## clean α-MoO$_{3}$(010) surface with an adsorbed W_6 cluster, most favorable adsorption geometry found, cluster unreacted with the surface
GGA-PBEsol results
remark: the same calculation in r2SCAN+rVV10 missed its lab check; may include a change of the surface itself; an atom lies within the surface; rests on an intact structure that is metastable against reacting with the surface
fragmentation energy into adsorbed clusters of 3 and 3 atoms: -1.67 eV